DFT results

Task: estimate the HSE06 (relaxed in HSE06) result for a-In-Ga-Zn-O (In:Ga:Zn = 2:1:3) containing an H_i defect (E_F at CBM, ½H2 as reference state, 162-atom structure no. 4) (remark: a learned potential made the glass; not checked against measurements).
Answer: formation energy at the most stable site in charge state +1 -1.31 eV, formation energy at the most stable site in charge state -1 (hydride only at charge -1) 0.80 eV and formation energy at the energetically preferred site for a hydroxyl beside a pair of trapped electrons, net charge -1 0.03 eV

Task: estimate the DFT-HSE06 result for a-Ga2O3:H_i (E_F at CBM, ½H2 as reference state, 180-atom structure no. 2) (remark: a learned potential made the glass; not checked against measurements; includes a lasting rearrangement of the glass).
Answer: formation energy at the energetically preferred site for a hydroxyl beside a pair of trapped electrons, net charge -1 0.05 eV

Task: estimate the DFT-HSE06 result for H interstitial defect in a low-density amorphous InGaZnO4 network (4.75 g cm⁻³) (E_F at CBM, ½H2 as reference state, 168-atom structure no. 3) (remark: a learned potential made the glass; not checked against measurements; includes a lasting rearrangement of the glass).
Answer: formation energy at the energetically preferred site for a hydroxyl beside a pair of trapped electrons, net charge -1 -0.10 eV

Task: estimate the HSE06 (relaxed in HSE06) result for a-In-Ga-Zn-O (In:Ga:Zn = 1:1:4) containing an H_i defect (E_F at CBM, ½H2 as reference state, 156-atom structure no. 5) (remark: a learned potential made the glass; not checked against measurements; includes a lasting rearrangement of the glass).
Answer: formation energy at the energetically preferred site for a hydroxyl beside a pair of trapped electrons, net charge -1 0.09 eV

Q: What does HISS give for interstitial H in amorphous Ga-Zn oxide (Ga:Zn = 1:1) (162-atom sample no. 2, Fermi level at the conduction band minimum, against ½H2) (remark: a learned potential made the glass; not checked against measurements; includes a lasting rearrangement of the glass)?
A: The formation energy at the energetically preferred site for a hydroxyl beside a pair of trapped electrons, net charge -1 is -0.64 eV.

Task: estimate the DD-PBE0 result for V_O in a-In2O3 (E_F at CBM, ½O2 as reference state, 180-atom structure no. 1) (remark: a learned potential made the glass; not checked against measurements).
Answer: formation energy at the most stable site in charge state +2 1.55 eV and formation energy at the most stable site in charge state 0 2.34 eV

Q: What does DFT-r2SCAN give for interstitial H in amorphous In-Ga oxide (In:Ga = 1:2) (180-atom sample no. 5, Fermi level at the conduction band minimum, against ½H2) (remark: a learned potential made the glass; not checked against measurements)?
A: The formation energy at the most stable site in charge state +1 is -0.97 eV and the formation energy at the most stable site in charge state -1 (hydride only at charge -1) is 0.66 eV.

Q: What does DFT-HSE06 give for a-In-Ga-Zn-O (In:Ga:Zn = 3:2:1) containing an H_i defect (E_F at CBM, ½H2 as reference state, 174-atom structure no. 6) (remark: a learned potential made the glass; not checked against measurements)?
A: The formation energy at the most stable site in charge state +1 is -1.23 eV, the formation energy at the most stable site in charge state -1 (hydride only at charge -1) is 0.83 eV and the formation energy at the energetically preferred site for a hydroxyl beside a pair of trapped electrons, net charge -1 is 0.12 eV.

Q: What does DD-PBE0 give for an O vacancy in amorphous In-Ga-Zn oxide (In:Ga:Zn = 4:1:1) (174-atom sample no. 1, Fermi level at the conduction band minimum, against ½O2) (remark: a learned potential made the glass; not checked against measurements; corrected for the glass's own relaxation)?
A: The formation energy at the most stable site in charge state +2 is 1.82 eV.

Task: estimate the HSE06 (relaxed in HSE06) result for an O vacancy in amorphous In-Ga-Zn oxide (In:Ga:Zn = 1:3:2) (168-atom sample no. 3, Fermi level at the conduction band minimum, against ½O2) (remark: a learned potential made the glass; not checked against measurements).
Answer: formation energy at the most stable site in charge state +2 2.96 eV and formation energy at the most stable site in charge state 0 2.35 eV

Q: What does HSE06 (relaxed in HSE06) give for vacant O site in amorphous Ga–Zn oxide (Ga:Zn = 1:5) (E_F at CBM, ½O2 as reference state, 150-atom structure no. 6) (remark: a learned potential made the glass; not checked against measurements; corrected for the glass's own relaxation)?
A: The formation energy at the most stable site in charge state +2 is 2.62 eV.

Task: estimate the DFT-r2SCAN result for a-In-Ga-Zn-O (In:Ga:Zn = 3:1:1) containing an H_i defect (E_F at CBM, ½H2 as reference state, 168-atom structure no. 7) (remark: a learned potential made the glass; not checked against measurements; the trap may ionise in a larger cell).
Answer: formation energy at the energetically preferred site for a hydroxyl beside a pair of trapped electrons, net charge -1 0.33 eV

Task: estimate the HSE06 (relaxed in HSE06) result for a-In-Ga-Zn-O (In:Ga:Zn = 1:4:1) containing an H_i defect (E_F at CBM, ½H2 as reference state, 174-atom structure no. 6) (remark: a learned potential made the glass; not checked against measurements; includes a lasting rearrangement of the glass).
Answer: formation energy at the energetically preferred site for a hydroxyl beside a pair of trapped electrons, net charge -1 -0.55 eV

Task: estimate the DFT-r2SCAN result for H at an interstitial site in amorphous In-Zn oxide (In:Zn = 1:2 at. ratio) (E_F at CBM, ½H2 as reference state, 156-atom structure no. 4) (remark: a learned potential made the glass; not checked against measurements; the trap may ionise in a larger cell; includes a lasting rearrangement of the glass).
Answer: formation energy at the energetically preferred site for a hydroxyl beside a pair of trapped electrons, net charge -1 0.54 eV

Q: What does DFT-r2SCAN give for a-In-Ga-Zn-O (In:Ga:Zn = 2:3:1) containing an H_i defect (E_F at CBM, ½H2 as reference state, 174-atom structure no. 1) (remark: a learned potential made the glass; not checked against measurements)?
A: The formation energy at the most stable site in charge state +1 is -1.02 eV and the formation energy at the most stable site in charge state -1 (hydride only at charge -1) is 0.92 eV.

Task: estimate the DD-PBE0 result for H at an interstitial site in amorphous In-Ga oxide (In:Ga = 1:1 at. ratio) (E_F at CBM, ½H2 as reference state, 180-atom structure no. 7) (remark: a learned potential made the glass; not checked against measurements).
Answer: formation energy at the most stable site in charge state +1 -0.98 eV and formation energy at the most stable site in charge state -1 (hydride only at charge -1) 0.49 eV

Q: What does DFT-HSE06 give for an O vacancy in amorphous In-Ga-Zn oxide (In:Ga:Zn = 2:1:2) (161-atom sample no. 6, Fermi level at the conduction band minimum, against ½O2) (remark: a learned potential made the glass; not checked against measurements)?
A: The formation energy at the most stable site in charge state +2 is 1.68 eV and the formation energy at the most stable site in charge state 0 is 2.46 eV.

Task: estimate the DFT-r2SCAN result for H at an interstitial site in amorphous Ga-Zn oxide (Ga:Zn = 5:1 at. ratio) (E_F at CBM, ½H2 as reference state, 174-atom structure no. 3) (remark: a learned potential made the glass; not checked against measurements).
Answer: formation energy at the most stable site in charge state +1 -0.61 eV and formation energy at the most stable site in charge state -1 (hydride only at charge -1) 0.28 eV

Task: estimate the HISS result for vacant O site in amorphous In–Zn oxide (In:Zn = 1:1) (E_F at CBM, ½O2 as reference state, 162-atom structure no. 4) (remark: a learned potential made the glass; not checked against measurements).
Answer: formation energy at the most stable site in charge state +2 2.33 eV and formation energy at the most stable site in charge state 0 2.29 eV

Q: What does DFT-HSE06 give for a-In-Ga-Zn-O (In:Ga:Zn = 5:1:3) containing an H_i defect (E_F at CBM, ½H2 as reference state, 168-atom structure no. 4) (remark: a learned potential made the glass; not checked against measurements; includes a lasting rearrangement of the glass)?
A: The formation energy at the energetically preferred site for a hydroxyl beside a pair of trapped electrons, net charge -1 is 0.40 eV.

Task: estimate the HSE06 (relaxed in HSE06) result for H at an interstitial site in amorphous In-Ga oxide (In:Ga = 1:5 at. ratio) (E_F at CBM, ½H2 as reference state, 180-atom structure no. 4) (remark: a learned potential made the glass; not checked against measurements).
Answer: formation energy at the most stable site in charge state +1 -0.52 eV and formation energy at the most stable site in charge state -1 (hydride only at charge -1) -0.05 eV

Task: estimate the DFT-r2SCAN result for an O vacancy in amorphous In-Ga-Zn oxide (In:Ga:Zn = 3:1:2) (168-atom sample no. 2, Fermi level at the conduction band minimum, against ½O2) (remark: a learned potential made the glass; not checked against measurements).
Answer: formation energy at the most stable site in charge state +2 1.33 eV and formation energy at the most stable site in charge state 0 2.51 eV

Q: What does HSE06 (relaxed in HSE06) give for vacant O site in amorphous In–Ga–Zn oxide (In:Ga:Zn = 1:2:1) (mean over samples, E_F = E_c, versus ½O2) (remark: a learned potential made the glass; not checked against measurements)?
A: The formation energy at the most stable site in charge state +2 is 2.45 eV and the formation energy at the most stable site in charge state 0 is 2.49 eV.

Q: What does DFT-r2SCAN give for H at an interstitial site in amorphous In-Zn oxide (In:Zn = 1:5 at. ratio) (E_F at CBM, ½H2 as reference state, 150-atom structure no. 5) (remark: a learned potential made the glass; not checked against measurements; the trap may ionise in a larger cell; includes a lasting rearrangement of the glass)?
A: The formation energy at the energetically preferred site for a hydroxyl beside a pair of trapped electrons, net charge -1 is 0.67 eV.